Computed values

SrAgCuSiSe4 (I-4), (1 0 1) surface by r²SCAN+rVV10 (remark: perhaps lowered by a distortion) → γ_surf 0.55 J/m^2
Na2Ba3Sr3Ca2B6N12 (R-3m), (12-32) surface by r2SCAN meta-GGA (remark: perhaps lowered by a distortion) → γ_surf 0.99 J/m^2
LiCr4N5 (C2/m), (201) surface by r2SCAN meta-GGA → γ_surf 1.41 J/m^2
low-temperature LaIr2Si2, (1 0 4) surface by r2SCAN meta-GGA → γ_surf 1.61 J/m^2